Li2MgSiTe4 (I-42m, No. 121), ε_[100] = +2%, uniaxial
functional: r2SCAN meta-GGA
remark: without LO-TO splitting
ω$_{max}$(Γ): 379 cm-1

monoclinic Na$_2$HOCl (P2$_1$/m, no. 11)
functional: DFT (PBEsol)
remark: without LO-TO splitting
ω$_{max}$(Γ): 3624 cm-1

SrAl4S7 (C2/c), -1% uniaxial strain along [010]
functional: DFT (PBEsol)
remark: without LO-TO splitting
ω$_{max}$(Γ): 519 cm-1

tetragonal CuKO (I4/mmm, no. 139), biaxially strained by +3% in the (001) plane, cell otherwise fixed
functional: SevenNet-l3i5 (machine-learned potential)
remark: without LO-TO splitting
ω$_{max}$(Γ): 543 cm-1

GaAl3AsSb3 (R3m)
functional: HSE06 hybrid DFT
remark: without LO-TO splitting
ω$_{max}$(Γ): 361 cm-1

W3MoGeSi7 (P4mm)
functional: PET-MAD-S 1.6 (machine-learned potential)
remark: without LO-TO splitting
ω$_{max}$(Γ): 449 cm-1

hexagonal NiYP (P6$_3$/mmc, no. 194)
functional: HSE06 hybrid DFT
remark: without LO-TO splitting
ω$_{max}$(Γ): 345 cm-1

trigonal Sn$_2$Ir$_2$Cd (P$\bar{3}$m1, no. 164), +1% equibiaxial strain in (0001)
functional: HISS
remark: without LO-TO splitting
ω$_{max}$(Γ): 210 cm-1

RbKSb2S4 (C2), biaxial ε∥ = +0.8%, (001) plane
functional: PET-OMat-S+D3(BJ) (machine-learned potential)
remark: without LO-TO splitting
ω$_{max}$(Γ): 327 cm-1

cubic La$_3$CAs (Pm$\bar{3}$m, no. 221)
functional: DFT (PBEsol)
remark: without LO-TO splitting
ω$_{max}$(Γ): 296 cm-1

tetragonal AlCuPt$_2$ (I4/mmm, no. 139)
functional: DFT-LDA
remark: without LO-TO splitting
ω$_{max}$(Γ): 297 cm-1

AgCuS (Cmcm)
functional: DFT (PBEsol)
remark: without LO-TO splitting
ω$_{max}$(Γ): 312 cm-1